{"compound": "Rh2Te3", "space_group": "R-3", "method": "r2SCAN", "total magnetic moment per atom [μB/atom]": 0.00}
{"compound": "Pb2InS2I", "space_group": "R3m", "method": "r2SCAN", "total magnetic moment per atom [μB/atom]": 0.00}
{"compound": "CsGeBr2Cl", "space_group": "Cmc21", "method": "r2SCAN+rVV10", "total magnetic moment per atom [μB/atom]": 0.00}
{"compound": "TbBiNb2O8", "space_group": "C2", "method": "r2SCAN", "remark": "4f moments left out", "total magnetic moment per atom [μB/atom]": 0.00}
{"compound": "MgZr(CN2)3", "space_group": "P6322", "method": "r2SCAN", "total magnetic moment per atom [μB/atom]": 0.00}
{"compound": "WSBr4", "space_group": "I4", "method": "r2SCAN+rVV10", "total magnetic moment per atom [μB/atom]": 0.00}
{"compound": "K4BeAs2", "space_group": "R-3m", "method": "r2SCAN", "total magnetic moment per atom [μB/atom]": 0.00}
{"compound": "MgHg(CO3)2", "space_group": "R-3", "method": "r2SCAN", "total magnetic moment per atom [μB/atom]": 0.00}
{"compound": "NaIr2O6", "space_group": "P-31m", "method": "r2SCAN", "total magnetic moment per atom [μB/atom]": 0.00}
{"compound": "TaNb2SnH", "space_group": "Ama2", "method": "r2SCAN", "total magnetic moment per atom [μB/atom]": 0.00}
{"compound": "Rb2GeBr2Cl2", "space_group": "I4/mmm", "method": "r2SCAN+rVV10", "total magnetic moment per atom [μB/atom]": 0.00}
{"compound": "Mg2SnSe4", "space_group": "Pnma", "method": "HSE06", "total magnetic moment per atom [μB/atom]": 0.00}